formula & symmetry & case & theory & result \\
\hline
triclinic Cu$_4$Ta$_5$Ge$_4$ & P$\bar{1}$, No. 2 & $\mathrm{Ta_{Cu}}^{0}$, 26-atom host supercell & HSE06 hybrid DFT & average DOS within approximately ±0.4 eV of the Fermi level 0.277 states/eV per atom \\
YRh2Bi2 & Pmmn & neutral Bi interstitial, 30-atom cell & HSE06 hybrid DFT & average DOS within approximately ±0.4 eV of the Fermi level 0.406 states/eV per atom \\
tetragonal Al$_3$Zn$_4$AgBa$_2$ & P$\bar{4}$m2, No. 115 & $\mathrm{Cd_{Ag}}$, 1 out of 4 & r2SCAN meta-GGA & average DOS within approximately ±0.4 eV of the Fermi level 0.495 states/eV per atom \\
tetragonal Ni$_3$Pt$_3$Fe$_2$ & I4$_1$22, No. 98 & - & HISS & average DOS within approximately ±0.4 eV of the Fermi level 0.246 states/eV per atom; spin polarization ratio near the Fermi energy -23.71 %; highest spin magnetic moment among all atomic sites 3.570 Bohr magnetons \\
tetragonal ZnPt$_{14}$V & P4/mmm, No. 123 & $\mathrm{O_{i}}^{0}$, 32-atom host supercell & TASK & average DOS within approximately ±0.4 eV of the Fermi level 0.919 states/eV per atom \\
tetragonal RhIrGe$_4$ & I4$_1$/amd, No. 141 & - & HSE06 hybrid DFT & average DOS within approximately ±0.4 eV of the Fermi level 0.325 states/eV per atom \\
orthorhombic RhLaCa$_2$ & Cmcm, No. 63 & $\mathrm{Ru_{Rh}}$, 1 out of 6 & optB88-vdW & average DOS within approximately ±0.4 eV of the Fermi level 0.757 states/eV per atom \\
orthorhombic BiSn$_3$Cu$_4$ & Pmm2, No. 25 & $\mathrm{Cd_{Bi}}$, 1 out of 4 & N12 & average DOS within approximately ±0.4 eV of the Fermi level 0.341 states/eV per atom \\
orthorhombic Zn$_5$Rh$_5$Sr$_2$ & Pmmm, No. 47 & $\mathrm{Na_{Sr}}$ (next to 12 Rh and 6 Zn), 1 out of 4 & DFT (PBEsol) & average DOS within approximately ±0.4 eV of the Fermi level 0.669 states/eV per atom \\
Ta3WSe8 & - & neutral Se vacancy (site 3 of 4) in a sheet, 36-atom cell & r²SCAN+SOC & average DOS within approximately ±0.4 eV of the Fermi level 0.391 states/eV per atom \\
cubic GaCoRuSi & F$\bar{4}$3m, No. 216 & $\mathrm{Ga_{Co}}^{0}$, 32-atom host supercell & r2SCAN meta-GGA & average DOS within approximately ±0.4 eV of the Fermi level 0.487 states/eV per atom \\
K3TiNb2O9 & P-3m1 & neutral O interstitial, 30-atom cell & r²SCAN+D3(BJ) & average DOS within approximately ±0.4 eV of the Fermi level 0.000 states/eV per atom \\